Simulation summary

According to HSE06 hybrid DFT, a N interstitial in ordered Hf0.5Zr0.5O2 in Cmmm (remark: this charge state isn't settled) has a d_NN(N–Zr) at q = -5 of 2.12 Å.